Simulation summary

Within hybrid DFT (HSE06), V_O near the a-HfO2/a-In2O3 interface (5.4 Å into the amorphous HfO2 from interface 1, total charge 0, reaction: the O vacancy + H2 → 2 H on its cations) (remark: one path at one site in one model; may include a change elsewhere in the stack; not checked against measurements) is found to have an energy of the reaction-path end point relative to the neutral site and H2 at infinite separation of -1.26 eV. Within HISS, V_O near the a-Al2O3/a-InGaZn4O7 interface (5.2 Å into the amorphous Al2O3 from interface 1, total charge 0, reaction: the O vacancy + H2 → 2 H on its cations) (remark: one path at one site in one model; may include a change elsewhere in the stack; not checked against measurements) is found to have an energy of the reaction-path end point relative to the neutral site and H2 at infinite separation of -1.22 eV. Within r2SCAN+rVV10, a defect-free In–O bond near the amorphous Al2O3/bixbyite In2O3(001) heterointerface (0.3 Å into the amorphous Al2O3 from interface 1, total charge 0, reaction: In-O + H2 → In-H + H-O) (remark: one path at one site in one model; the bonds that change differ from those named; the products have a lower arrangement; not checked against measurements) is found to have an energy of the reaction-path end point relative to the neutral site and H2 at infinite separation of 0.50 eV. Within RPBE, a regular Ga-O bond near the interface of amorphous Al2O3 on β-Ga2O3(-201) (1.8 Å into the β-Ga2O3 from interface 1, total charge 0, reaction: Ga-O + H2 → Ga-H + H-O) (remark: one path at one site in one model; an end point may not be fully relaxed; the products have a lower arrangement; not checked against measurements) is found to have an energy of the reaction-path end point relative to the neutral site and H2 at infinite separation of 3.66 eV. V_O near the a-SiO2/a-InGaZnO4 interface (3.1 Å into the amorphous InGaZnO4 from interface 2, total charge 0, reaction: the O vacancy + H2 → 2 H on its cations) was studied in hybrid DFT (HSE06) (remark: one path at one site in one model; an end point may not be fully relaxed; the path dips below its end; not checked against measurements), where its energy of the reaction-path end point relative to the neutral site and H2 at infinite separation equals 0.30 eV. intact Zn–O bond near the amorphous HfO2/amorphous InGa3Zn2O8 interface (0.3 Å into the amorphous HfO2 from interface 1, total charge 0, reaction: Zn-O + H2 → Zn-H + H-O) was studied in r2SCAN+rVV10 (remark: one path at one site in one model; the bonds that change differ from those named; the end differs between HSE06 and r2SCAN; not checked against measurements), where its energy of the reaction-path end point relative to the neutral site and H2 at infinite separation equals 0.45 eV. Within HISS, V_O near the a-HfO2/a-InGaZn4O7 interface (0.6 Å into the amorphous InGaZn4O7 from interface 1, total charge 0, reaction: the O vacancy + H2 → 2 H on its cations) (remark: one path at one site in one model; the H2 is bound to the site; the products have a lower arrangement; not checked against measurements) is found to have an energy of the reaction-path end point relative to the neutral site and H2 at infinite separation of -0.24 eV. intact Al–O bond near the amorphous Al2O3/amorphous InGaZnO4 interface (0.8 Å into the amorphous Al2O3 from interface 2, total charge 0, reaction: Al-O + H2 → Al-H + H-O) was studied in hybrid DFT (HSE06) (remark: one path at one site in one model; the end is hardly a minimum; not checked against measurements), where its energy of the reaction-path end point relative to the neutral site and H2 at infinite separation equals 1.31 eV. Within RPBE, V_O near the a-HfO2/a-SiO2 interface (2.0 Å into the amorphous HfO2 from interface 1, total charge 0, reaction: among the atoms of the O vacancy + H2, a step that breaks Hf-H, Hf-O, Hf-H, Hf-O, Hf-O and Hf-H and forms Hf-O, Hf-H, Hf-O, Hf-O, Hf-O, Hf-O, Hf-H, Hf-H and O-Si) (remark: one path at one site in one model; may include a change elsewhere in the stack; not checked against measurements) is found to have an energy of the reaction-path end point relative to the neutral site and H2 at infinite separation of -0.71 eV. Within r2SCAN+rVV10, V_O near the a-HfO2/a-In3GaZn2O8 interface (1.2 Å into the amorphous HfO2 from interface 2, total charge 0, reaction: the O vacancy + H2 → 2 H on its cations) (remark: one path at one site in one model; an end point may not be fully relaxed; may include a change elsewhere in the stack; not checked against measurements) is found to have an energy of the reaction-path end point relative to the neutral site and H2 at infinite separation of -0.37 eV. Within r2SCAN+rVV10, an O vacancy near the interface of amorphous HfO2 on amorphous Al2O3 (5.5 Å into the amorphous HfO2 from interface 1, total charge 0, reaction: the O vacancy + H2 → 2 H on its cations) (remark: one path at one site in one model; may include a change elsewhere in the stack; not checked against measurements) is found to have an energy of the reaction-path end point relative to the neutral site and H2 at infinite separation of -1.54 eV. intact Zn–O bond near the amorphous HfO2/amorphous InGaZnO4 interface (0.4 Å into the amorphous HfO2 from interface 1, total charge 0, reaction: Zn-O + H2 → Zn-H + H-O) was studied in HISS (remark: one path at one site in one model; the products have a lower arrangement; not checked against measurements), where its energy of the reaction-path end point relative to the neutral site and H2 at infinite separation equals 1.87 eV. Within DFT (r2SCAN), V_O near the a-Al2O3/a-In3GaZn2O8 interface (6.6 Å into the amorphous In3GaZn2O8 from interface 2, total charge 0, reaction: the O vacancy + H2 → 2 H on its cations) (remark: one path at one site in one model; the H2 is bound to the site; an end point may not be fully relaxed; not checked against measurements) is found to have an energy of the reaction-path end point relative to the neutral site and H2 at infinite separation of 0.62 eV.